Calculated properties

With MVS, we obtain for ZrTiNb2N4 (space group Pmmm, orthorhombic) a density of states within about 0.2 eV of the Fermi energy of 0.446 states/eV per atom. With r2SCAN+D3(BJ), we obtain for Li3Cl2At (space group Imm2, orthorhombic) a mean high-frequency relative permittivity of 2.904 and a n_∞ (orientational average) of 1.704. Calculations on PdP2O6 (space group Pmna, orthorhombic) (uniaxial strain ε = +1.5% along [100]) with r2SCAN yield a theoretical lowest direct band-gap energy E_dir of 2.199 eV. With PBEsol, we obtain for MoWO5 (space group I4mm, tetragonal) (remark: without LO-TO splitting) a top zone-centre optical mode of 927 cm-1. Calculations on InAu2Al (space group P4/mmm, tetragonal) with r2SCAN+SOC yield an average volume per atom of 18.2 Å³ per atom. With AM05, we obtain for rhombohedral potassium niobate (space group R3m, rhombohedral) a theoretical electronic band gap of 2.28 eV. With PBEsol, we obtain for fergusonite LaNbO4 (space group C2/c) a ΔH_f of -3.26 eV per atom. With rVV10, we obtain for WO2F2 (tungsten difluoride dioxide) (space group Pmc21, orthorhombic) an average volume per atom of 19.8 Å³ per atom. Calculations on Ga2AlNP2 (space group I-4m2) (-1.2% biaxial strain in the (001) plane) with PBEsol yield a theoretical electronic band gap of 0.49 eV. With PBEsol, we obtain for Heusler TaNi2Al (ε_biax = +0.5% in the (001) plane) a density of states within about 0.2 eV of the Fermi energy of 0.583 states/eV per atom, a Fermi-surface average of v_F of 3.610 10⁵ m/s, an E(ε) − E(0) of 0.275 meV atom⁻¹ and an average in-plane normal stress (+ tensile, − compressive) of 0.734 GPa. With LDA, we obtain for Zr4C3N (space group Cmmm, orthorhombic) a theoretical electronic band gap of 0.00 eV. With PET-MAD-S 1.6 (machine-learned potential), we obtain for BaCaF4 (space group Cmcm, orthorhombic) an average volume per atom of 18.6 Å³ per atom. Calculations on Ca2CdO3 (space group Immm, orthorhombic) with WC yield a theoretical electronic band gap of 0.98 eV. With r2SCAN+D3(BJ), we obtain for SnSiSSe3 (space group P3m1, trigonal) (remark: without LO-TO splitting) a top zone-centre optical mode of 446 cm-1. Calculations on MgPO3 (space group R-3) with LDA yield an average volume per atom of 9.2 Å³ per atom. Calculations on monoclinic aluminum niobate (uniaxial strain ε = +3% along [010]) with r2SCAN yield a lowest zone-center optical phonon frequency (negative if imaginary) of 106.8 cm-1, a mean high-frequency relative permittivity of 3.914 and a n_∞ (orientational average) of 1.978.